compound & space group & case & functional & result \\
\hline
MnTiVS4 & Cm & (010) surface, 4.9 Å film & PBEsol+DMFT & largest paramagnetic-state d-shell local moment at long times 2.753 μ_B; largest unscreened (instantaneous) d-shell local moment 3.090 μ_B \\
Pd$_2$Au$_8$Ag intermetallic & - & (110) film, around 8 Å in thickness, indices relative to the ordered structure's axes, outermost Au exchanged for Ni & vdW-DF-cx & near-Fermi-level density of states (DOS, window half-width ≈ 0.2 eV) 0.752 states/eV per atom; DOS spin polarization near E$_F$ -53.01 %; maximum spin magnetic moment on a single atom 0.522 μ_B \\